Calculated properties

C40 TaSi2 (P6422) by GGA-PBEsol => lowest optical phonon at the zone centre (negative if imaginary) 107.3 cm⁻¹
monoclinic NiRhCu8 (No. 10) by GGA-PBEsol => lowest optical phonon at the zone centre (negative if imaginary) 66.68 cm⁻¹
cubic IrPdCuAl (No. 216), +0.5% strain applied along the [110] axis by MACE-MPA-0 (machine-learned potential) => lowest optical phonon at the zone centre (negative if imaginary) 138.6 cm⁻¹
tetragonal Y4NbV3Si4 (No. 121) by r²SCAN (remark: doubtful) => lowest optical phonon at the zone centre (negative if imaginary) 119.1 cm⁻¹
NbAs2 (C2/m), +1.5% biaxial strain in the (001) plane, other dimensions held by r²SCAN => lowest optical phonon at the zone centre (negative if imaginary) 130.4 cm⁻¹
MnTiF6 (Fm-3m) by r²SCAN => lowest optical phonon at the zone centre (negative if imaginary) -37.03 cm⁻¹
rhombohedral Na3MnH6 (No. 148), (11-20) in-plane biaxial strain of -1.2% by GGA-PBEsol => lowest optical phonon at the zone centre (negative if imaginary) 78.05 cm⁻¹
tetragonal Pd2AuCu (No. 123) by MACE-MPA-0 (machine-learned potential) => lowest optical phonon at the zone centre (negative if imaginary) 91.50 cm⁻¹